Within HSE06, the Co_Ir defect in Ag1 Ir1 Sc2 [P4/mmm] (1 in 8) is found to have a substitutional energy of 2.4 eV. A (112̄0)-oriented surface of Ca1 Sn2 Te3 [P3̄m1] (8.9 Å film) was studied in r2SCAN, where its valence band maximum below the vacuum level equals 4.6 eV. Within AM05, the Ni_Yb (q = 0) defect in Ni2 Yb1 [Fd3̄m] (24-atom cell, Yb-rich) (remark: doubtful: it includes the strain energy of another functional's geometry) is found to have a formation energy E_f of 2.6 eV. The Bi_S defect (site 3 of 9) in a sheet of Hf3 S9 Te1 Zr2 (1 in 18) was studied in HSE06 (remark: doubtful), where its work function equals 5.5 eV. Within HSE06, a (101̄0)-oriented surface of Ga2 Ru1 Sc6 [P6̄2m] (6.6 Å film) is found to have a calculated energy band gap of 0.0 eV. Within MACE-MPA-0 (machine-learned potential), a (110)-oriented surface of Co2 Ga1 Ir1 [F4̄3m] (4.1 Å film) is found to have an E_surf of 1.6 J/m^2. The (11-20) surface of HgSnS [P3m1] (7.9 Å film) was studied in r2SCAN, where its valence band maximum below the vacuum level equals 5.0 eV. A (0001)-oriented surface of D019 Co₃Pt [P6₃/mmc] (6.1 Å film) was studied in r2SCAN, where its maximum site-projected spin moment equals 2.080 Bohr magnetons. F6 Ir1 Rb2 [Fm3̄m] was studied in PBEsol, where its maximum site-projected spin moment equals 0.489 Bohr magnetons. Within PBEsol, a (010)-oriented surface of Au8 Ga2 Sc1 [P1̄] (9.8 Å film) is found to have an electronic DOS in a window of about ±0.2 eV centered on the Fermi energy of 0.339 states/eV per atom. Within PBEsol, Al1 Co1 Cu1 [P2₁/m] (remark: without LO-TO splitting) is found to have an ω_max(Γ) of 334 cm^-1. scheelite-type yttrium orthovanadate was studied in LDA, where its calculated widest DOS gap near the Fermi level EF equals 2.731 eV and its calculated highest occupied to lowest unoccupied eigenvalue gap equals 2.731 eV. In experiments on YVO4 (I41/amd), the optical gap is 4.0 eV (approximate absorption edge). The V_Si (q = 0) defect (site 2 of 2) in Mg1 O4 Si1 Zn1 [Cm] (28-atom cell) was studied in HSE06, where its calculated highest occupied to lowest unoccupied eigenvalue gap equals 1.022 eV, its net μ_spin per cell equals 4 Bohr magnetons and its maximum site-projected spin moment equals 1.477 Bohr magnetons. Within PET-MAD-S 1.6 (machine-learned potential), F8 La1 Sr2 [Immm] is found to have a GH of 31.04 GPa, a Hill Young's modulus EH of 82.73 GPa, a Poisson's ratio (Hill) of 0.333, a longitudinal wave velocity of the polycrystalline aggregate of 4.871 km s⁻¹, a speed of sound (shear waves, polycrystal) of 2.439 km s⁻¹ and a Debye temperature (elastic) of 342.2 K. Cu1 Mn2 Pt1 [F222] was studied in PBEsol (remark: not the ground state), where its magnetic moment per atom equals 1.9 μB/atom. FrLi2P [Pmmn] was studied in HSE06, where its formation energy per atom equals -0.6 eV/atom. Within r2SCAN, the Sn_Si defect in Mn5Si3-type Y₅Si₃ (1 in 12) is found to have an electronic DOS in a window of about ±0.4 eV centered on the Fermi energy of 0.565 states/eV per atom. H substituting for O in CrGaB2O6 [R-3] (1 in 24) was studied in AM05, where its net μ_spin per cell equals 13 Bohr magnetons and its maximum site-projected spin moment equals 3.515 Bohr magnetons. Within r²SCAN+D4, a (010)-oriented surface of Cl1 Cs1 H1 O1 Rb1 [Cm] (8.6 Å film) is found to have a valence band maximum below the vacuum level of 4.0 eV. The Sb_C defect in cubic diamond (carbon) (1 in 32) was studied in PBEsol+D3(BJ), where its substitutional energy equals 14.2 eV. In substituting for Ta (12-fold site) in Ta3B2 [P4/mbm] (1 in 18) was studied in r2SCAN, where its substitutional energy equals 2.5 eV. Within LDA, Al2 W1 Zn1 [I4̄m2] (remark: doubtful: it includes the strain energy of another functional's geometry) is found to have a formation energy per atom of -0.1 eV/atom. V4SeS3 [Pm] was studied in PET-OMat-S (machine-learned potential), where its GH equals 75.91 GPa, its Hill Young's modulus EH equals 188.5 GPa, its maximum zone-centre vibrational frequency of the computational cell equals 380.3 cm^-1, its energy relative to the composition-weighted average of VS and VSe in their Pnma forms equals 11.73 meV per atom, its Poisson's ratio (Hill) equals 0.242 and its longitudinal wave velocity of the polycrystalline aggregate equals 6.340 km s⁻¹. Within rVV10, Ta5 Te2 [I4/mmm] is found to have a c33 of 76.41 GPa, a c44 of 9.57 GPa and a Poisson's ratio (Hill) of 0.311.